Calculated properties

scalar-relativistic CCSD(T) gives an isolated pair of neutral Mg and Mo atoms (lowest electronic state found, relative to the separate atoms) (remark: not checked against measurements) an interaction energy (1.3 Å apart) of 29.14 eV, an interaction energy (1.4 Å apart) of 19.90 eV, an interaction energy (1.5 Å apart) of 14.03 eV, an interaction energy (1.6 Å apart) of 10.27 eV, an interaction energy (2 Å apart) of 2.642 eV and an interaction energy (2.2 Å apart) of 1.044 eV.

scalar-relativistic MP2 predicts that an isolated neutral K–Ga atom pair (lowest-energy electronic solution found, vs. two non-interacting atoms) (remark: not checked against measurements) has an interaction energy (0.5 Å apart) of 1126.6 eV, an interaction energy (0.6 Å apart) of 602.0 eV, an interaction energy (0.7 Å apart) of 349.0 eV, an interaction energy (0.8 Å apart) of 218.1 eV, an interaction energy (0.9 Å apart) of 143.3 eV and an interaction energy (1 Å apart) of 96.18 eV.

scalar-relativistic LDA predicts that an isolated neutral Cl–Ta atom pair (lowest-energy electronic solution found, vs. two non-interacting atoms) (remark: not checked against measurements; lacks spin-orbit coupling, which matters here) has an interaction energy (1 Å apart) of 126.1 eV, an interaction energy (1.1 Å apart) of 80.79 eV, an interaction energy (1.2 Å apart) of 50.82 eV, an interaction energy (1.3 Å apart) of 30.94 eV, an interaction energy (1.4 Å apart) of 17.89 eV and an interaction energy (1.5 Å apart) of 9.207 eV.

scalar-relativistic ωB97M-V predicts that an isolated neutral Rb–Sb atom pair (lowest-energy electronic solution found, vs. two non-interacting atoms) (remark: not checked against measurements) has an interaction energy (0.3 Å apart) of 11078.2 eV, an interaction energy (0.35 Å apart) of 7587.6 eV, an interaction energy (0.4 Å apart) of 5281.8 eV, an interaction energy (0.45 Å apart) of 3740.4 eV, an interaction energy (0.5 Å apart) of 2740.8 eV and an interaction energy (0.6 Å apart) of 1585.2 eV.

scalar-relativistic LDA predicts that an isolated pair of neutral Ge and W atoms (lowest electronic state found, relative to the separate atoms) (remark: not checked against measurements) has an interaction energy (0.8 Å apart) of 464.8 eV and an interaction energy (0.9 Å apart) of 281.1 eV.

scalar-relativistic CCSD(T) gives an isolated neutral Rb–Mo atom pair (lowest-energy electronic solution found, vs. two non-interacting atoms) (remark: not checked against measurements; less sure, as one determinant describes the pair poorly) an interaction energy (2.2 Å apart) of 2.033 eV, an interaction energy (2.4 Å apart) of 0.854 eV, an interaction energy (2.6 Å apart) of 0.140 eV, an interaction energy (2.8 Å apart) of -0.303 eV and an interaction energy (3 Å apart) of -0.562 eV.

scalar-relativistic MP2 gives an isolated pair of neutral Li and Ar atoms (lowest electronic state found, relative to the separate atoms) (remark: not checked against measurements) an interaction energy (0.25 Å apart) of 910.5 eV, an interaction energy (0.3 Å apart) of 632.7 eV, an interaction energy (0.35 Å apart) of 449.0 eV, an interaction energy (0.4 Å apart) of 324.8 eV, an interaction energy (0.45 Å apart) of 239.9 eV and an interaction energy (0.5 Å apart) of 181.2 eV.

scalar-relativistic Hartree-Fock gives an isolated neutral Y–Pd atom pair (lowest-energy electronic solution found, vs. two non-interacting atoms) (remark: not checked against measurements) an interaction energy (1.3 Å apart) of 46.56 eV, an interaction energy (1.4 Å apart) of 29.10 eV, an interaction energy (1.5 Å apart) of 17.81 eV, an interaction energy (1.6 Å apart) of 10.85 eV, an interaction energy (1.8 Å apart) of 3.506 eV and an interaction energy (2 Å apart) of 0.645 eV.

scalar-relativistic Hartree-Fock predicts that an isolated neutral Kr–Ta atom pair (lowest-energy electronic solution found, vs. two non-interacting atoms) (remark: not checked against measurements; lacks spin-orbit coupling, which matters here) has an interaction energy (1.1 Å apart) of 149.1 eV, an interaction energy (1.2 Å apart) of 100.7 eV, an interaction energy (1.3 Å apart) of 68.49 eV, an interaction energy (1.4 Å apart) of 47.15 eV, an interaction energy (1.5 Å apart) of 32.83 eV and an interaction energy (1.6 Å apart) of 23.01 eV.

scalar-relativistic LDA predicts that an isolated neutral O–Sb atom pair (lowest-energy electronic solution found, vs. two non-interacting atoms) (remark: not checked against measurements) has an interaction energy (0.2 Å apart) of 7586.8 eV, an interaction energy (0.25 Å apart) of 4678.1 eV, an interaction energy (0.3 Å apart) of 3069.1 eV, an interaction energy (0.35 Å apart) of 2129.9 eV, an interaction energy (0.4 Å apart) of 1536.7 eV and an interaction energy (0.45 Å apart) of 1124.3 eV.

scalar-relativistic r²SCAN gives an isolated neutral Mn–Zr atom pair (lowest-energy electronic solution found, vs. two non-interacting atoms) (remark: not checked against measurements) an interaction energy (0.6 Å apart) of 923.6 eV, an interaction energy (0.7 Å apart) of 527.0 eV and an interaction energy (0.8 Å apart) of 293.2 eV.

scalar-relativistic MP2 predicts that an isolated neutral Al–Ca atom pair (lowest-energy electronic solution found, vs. two non-interacting atoms) (remark: not checked against measurements) has an interaction energy (0.15 Å apart) of 9323.2 eV, an interaction energy (0.2 Å apart) of 5357.5 eV, an interaction energy (0.25 Å apart) of 3368.2 eV, an interaction energy (0.3 Å apart) of 2290.5 eV, an interaction energy (0.4 Å apart) of 1184.4 eV and an interaction energy (0.45 Å apart) of 855.4 eV.

scalar-relativistic ωB97M-V gives an isolated pair of neutral K and Lu atoms (lowest electronic state found, relative to the separate atoms) (remark: not checked against measurements) an interaction energy (2.2 Å apart) of 2.666 eV, an interaction energy (2.4 Å apart) of 1.567 eV, an interaction energy (2.6 Å apart) of 0.948 eV, an interaction energy (2.8 Å apart) of 0.595 eV, an interaction energy (3 Å apart) of 0.362 eV and an interaction energy (3.25 Å apart) of 0.043 eV.

scalar-relativistic r²SCAN gives an isolated neutral S–Hg atom pair (lowest-energy electronic solution found, vs. two non-interacting atoms) (remark: not checked against measurements) an interaction energy (1.3 Å apart) of 36.62 eV, an interaction energy (1.4 Å apart) of 23.21 eV, an interaction energy (1.5 Å apart) of 14.34 eV, an interaction energy (1.6 Å apart) of 8.492 eV, an interaction energy (1.8 Å apart) of 2.299 eV and an interaction energy (2 Å apart) of 0.017 eV.

scalar-relativistic r²SCAN predicts that an isolated pair of neutral Se and Bi atoms (lowest electronic state found, relative to the separate atoms) (remark: not checked against measurements) has an interaction energy (0.8 Å apart) of 645.6 eV, an interaction energy (0.9 Å apart) of 398.1 eV and an interaction energy (1 Å apart) of 249.6 eV.

scalar-relativistic Hartree-Fock gives an isolated pair of neutral O and Ca atoms (lowest electronic state found, relative to the separate atoms) (remark: not checked against measurements) an interaction energy (1.4 Å apart) of 3.546 eV and an interaction energy (1.5 Å apart) of 1.591 eV.

scalar-relativistic PBE0 gives an isolated neutral Ga–Ru atom pair (lowest-energy electronic solution found, vs. two non-interacting atoms) (remark: not checked against measurements) an interaction energy (1.3 Å apart) of 36.16 eV, an interaction energy (1.4 Å apart) of 22.41 eV, an interaction energy (1.5 Å apart) of 13.27 eV, an interaction energy (1.6 Å apart) of 7.255 eV, an interaction energy (1.8 Å apart) of 1.082 eV and an interaction energy (2 Å apart) of -1.177 eV.

scalar-relativistic MP2 gives an isolated neutral Ne–Hf atom pair (lowest-energy electronic solution found, vs. two non-interacting atoms) (remark: not checked against measurements; lacks spin-orbit coupling, which matters here) an interaction energy (2.8 Å apart) of 0.209 eV, an interaction energy (3 Å apart) of 0.128 eV and an interaction energy (3.25 Å apart) of 0.065 eV.

scalar-relativistic r²SCAN gives an isolated neutral Ni–La atom pair (lowest-energy electronic solution found, vs. two non-interacting atoms) (remark: not checked against measurements) an interaction energy (0.7 Å apart) of 699.7 eV, an interaction energy (0.8 Å apart) of 409.0 eV and an interaction energy (0.9 Å apart) of 237.9 eV.

scalar-relativistic CCSD(T) predicts that an isolated neutral O–Os atom pair (lowest-energy electronic solution found, vs. two non-interacting atoms) (remark: not checked against measurements) has an interaction energy (0.2 Å apart) of 9483.9 eV, an interaction energy (0.3 Å apart) of 3778.8 eV, an interaction energy (0.35 Å apart) of 2516.4 eV, an interaction energy (0.4 Å apart) of 1733.2 eV, an interaction energy (0.45 Å apart) of 1231.9 eV and an interaction energy (0.5 Å apart) of 895.1 eV.

scalar-relativistic CCSD(T) gives an isolated neutral Al–Te atom pair (lowest-energy electronic solution found, vs. two non-interacting atoms) (remark: not checked against measurements) an interaction energy (1.2 Å apart) of 51.29 eV, an interaction energy (1.3 Å apart) of 34.92 eV, an interaction energy (1.4 Å apart) of 23.46 eV, an interaction energy (1.5 Å apart) of 15.21 eV, an interaction energy (1.6 Å apart) of 9.242 eV and an interaction energy (1.8 Å apart) of 1.957 eV.

scalar-relativistic MP2 predicts that an isolated pair of neutral Ti and Cd atoms (lowest electronic state found, relative to the separate atoms) (remark: not checked against measurements) has an interaction energy (0.3 Å apart) of 7063.0 eV, an interaction energy (0.35 Å apart) of 4751.5 eV, an interaction energy (0.4 Å apart) of 3327.5 eV, an interaction energy (0.45 Å apart) of 2403.2 eV, an interaction energy (0.5 Å apart) of 1784.4 eV and an interaction energy (0.6 Å apart) of 1014.5 eV.

scalar-relativistic PBE0 predicts that an isolated neutral Be–Br atom pair (lowest-energy electronic solution found, vs. two non-interacting atoms) (remark: not checked against measurements) has an interaction energy (0.35 Å apart) of 855.5 eV, an interaction energy (0.4 Å apart) of 622.9 eV, an interaction energy (0.45 Å apart) of 455.3 eV, an interaction energy (0.5 Å apart) of 336.5 eV, an interaction energy (0.6 Å apart) of 193.2 eV and an interaction energy (0.7 Å apart) of 118.8 eV.

scalar-relativistic CCSD(T) gives an isolated neutral P–Br atom pair (lowest-energy electronic solution found, vs. two non-interacting atoms) (remark: not checked against measurements) an interaction energy (1.6 Å apart) of 4.308 eV, an interaction energy (1.8 Å apart) of -0.575 eV and an interaction energy (2 Å apart) of -2.297 eV.

scalar-relativistic PBE0 gives an isolated neutral C–Bi atom pair (lowest-energy electronic solution found, vs. two non-interacting atoms) (remark: not checked against measurements; lacks spin-orbit coupling, which matters here) an interaction energy (0.8 Å apart) of 169.6 eV, an interaction energy (0.9 Å apart) of 106.2 eV, an interaction energy (1 Å apart) of 67.20 eV, an interaction energy (1.1 Å apart) of 42.19 eV, an interaction energy (1.2 Å apart) of 25.70 eV and an interaction energy (1.3 Å apart) of 14.75 eV.

scalar-relativistic CCSD(T) gives an isolated neutral Ca–Ba atom pair (lowest-energy electronic solution found, vs. two non-interacting atoms) (remark: not checked against measurements; the basis may hold a barely bound electron too tightly) an interaction energy (0.6 Å apart) of 1062.6 eV.

scalar-relativistic MP2 predicts that an isolated neutral Ag–Tl atom pair (lowest-energy electronic solution found, vs. two non-interacting atoms) (remark: not checked against measurements; lacks spin-orbit coupling, which matters here) has an interaction energy (1.2 Å apart) of 136.9 eV, an interaction energy (1.3 Å apart) of 89.95 eV, an interaction energy (1.4 Å apart) of 58.46 eV, an interaction energy (1.5 Å apart) of 37.56 eV, an interaction energy (1.6 Å apart) of 23.68 eV and an interaction energy (1.8 Å apart) of 8.496 eV.

scalar-relativistic r²SCAN predicts that an isolated neutral Na–Nb atom pair (lowest-energy electronic solution found, vs. two non-interacting atoms) (remark: not checked against measurements) has an interaction energy (1.1 Å apart) of 57.58 eV, an interaction energy (1.2 Å apart) of 38.49 eV, an interaction energy (1.3 Å apart) of 25.63 eV, an interaction energy (1.4 Å apart) of 17.10 eV, an interaction energy (1.5 Å apart) of 11.51 eV and an interaction energy (1.6 Å apart) of 7.863 eV.

scalar-relativistic LDA gives an isolated neutral Ni–Ag atom pair (lowest-energy electronic solution found, vs. two non-interacting atoms) (remark: not checked against measurements) an interaction energy (1.3 Å apart) of 31.95 eV, an interaction energy (1.4 Å apart) of 19.09 eV, an interaction energy (1.5 Å apart) of 10.88 eV, an interaction energy (1.6 Å apart) of 5.645 eV, an interaction energy (1.8 Å apart) of 0.256 eV and an interaction energy (2 Å apart) of -1.783 eV.

scalar-relativistic LDA gives an isolated neutral S–I atom pair (lowest-energy electronic solution found, vs. two non-interacting atoms) (remark: not checked against measurements) an interaction energy (0.25 Å apart) of 8847.6 eV, an interaction energy (0.3 Å apart) of 5900.8 eV, an interaction energy (0.35 Å apart) of 4010.6 eV, an interaction energy (0.4 Å apart) of 2811.6 eV, an interaction energy (0.45 Å apart) of 2041.1 eV and an interaction energy (0.5 Å apart) of 1528.9 eV.

scalar-relativistic ωB97M-V predicts that an isolated neutral V–Os atom pair (lowest-energy electronic solution found, vs. two non-interacting atoms) (remark: not checked against measurements; lacks spin-orbit coupling, which matters here) has an interaction energy (1.6 Å apart) of 0.572 eV and an interaction energy (1.8 Å apart) of -1.929 eV.

scalar-relativistic CCSD(T) gives an isolated neutral Be–Rb atom pair (lowest-energy electronic solution found, vs. two non-interacting atoms) (remark: not checked against measurements) an interaction energy (1.4 Å apart) of 11.25 eV, an interaction energy (1.5 Å apart) of 8.527 eV, an interaction energy (1.6 Å apart) of 6.654 eV, an interaction energy (1.8 Å apart) of 4.290 eV, an interaction energy (2 Å apart) of 2.847 eV and an interaction energy (2.2 Å apart) of 1.853 eV.